First-principles data

## Hf2PbN (P63/mmc, #194), (0001) surface plane
DFT (r2SCAN) results
work function: 4.61 eV

## Hf3Si2N6 (R-3m), (0001) surface
DFT (r2SCAN) results
work function: 4.82 eV

## Hf9Ta7N24 (R-3, #148), (40-41) surface plane
DFT (r2SCAN) results
work function: 5.65 eV

## Sr2LaSbS2 (P-3m1), (01-12) surface
r2SCAN+rVV10 results
work function: 3.13 eV